| Crystal | System | Theory | Remark | Result |
|---|---|---|---|---|
| a-InGaZnO (In:Ga:Zn = 1:1:4) | free of defects | HSE06 on r2SCAN geometries | such values missed their lab check; a learned potential made the glass | ¹⁷O C_Q magnitude averaged over sites and over 6 quenched models 3.20 MHz; mean absolute C_Q(¹⁷O), min. of 6 quenched samples 3.09 MHz; mean absolute C_Q(¹⁷O), max. of 6 quenched samples 3.32 MHz; sample-to-sample 1σ of the mean ¹⁷O quadrupolar coupling strength C_Q, 6 quenched samples 0.08 MHz; average absolute ⁶⁷Zn quadrupole coupling constant C_Q over 6 quenched models 20.6 MHz; mean size of the quadrupole coupling C_Q of ⁶⁷Zn, lowest of 6 quenched samples 18.8 MHz |
| amorphous In-Zn mixed oxide with a molar In-to-Zn ratio of 2:1 | 96 O atoms, melt-quench model no. 4, without defects | r²SCAN | such values missed their lab check; a learned potential made the glass | mean abs(C_Q) of O-17 over all sites 2.76 MHz; mean oxygen-17 quadrupolar coupling magnitude C_Q for the 24 atoms with 3 metal nearest neighbours 4.32 MHz; mean oxygen-17 quadrupolar coupling magnitude C_Q for the 68 atoms with 4 metal nearest neighbours 2.27 MHz; mean oxygen-17 quadrupolar coupling magnitude C_Q for the 4 atoms with 5 metal nearest neighbours 1.77 MHz |